Computed values

1. Au$_{2}$CuSn$_{3}$ (P312), neutral Cu vacancy, periodic cell with 36 atoms: r2SCAN electronic DOS in a window of about ±0.4 eV centered on the Fermi energy 0.368 states/eV per atom
2. famatinite-type Cu$_{3}$SbSe$_{4}$: vdW-DF3-opt1 electronic DOS in a window of about ±0.4 eV centered on the Fermi energy 0.380 states/eV per atom
3. Sr$_{2}$PdIn$_{2}$Sn$_{4}$ (I4/mmm): HSE06 electronic DOS in a window of about ±0.4 eV centered on the Fermi energy 0.430 states/eV per atom
4. CsCl-type LaAg, Pd atom occupying an Ag lattice site, site fraction 1/16: r2SCAN lattice parameter a 3.806 Å, avg. dopant–NN distance (8 neighbors) 3.194 Å, ΔV$_{atom}$/V$_{atom}$ -0.704 %
5. InGaAlN3 (Cc), Zn substituting for In, 1 in 6: r2SCAN substitution energy 1.72 eV
6. HfVCo$_{2}$Si$_{2}$ (Pmn2$_{1}$): PBEsol formation energy from the elements -0.77 eV atom⁻¹
7. ScRh$_{6}$Ga$_{5}$ (C2/m), neutral Rh vacancy (next to 6 Ga, 6 Rh and 2 Sc), relative to the pure elements, supercell of 36 atoms: PBEsol energy of formation 1.42 eV
8. Ti$_{2}$NbTa$_{2}$C$_{5}$ (R$\bar{3}$m), neutral Ta vacancy, relative to the pure elements, supercell of 40 atoms: mBEEF (remark: doubtful: it includes the strain energy of another functional's geometry) energy of formation 5.38 eV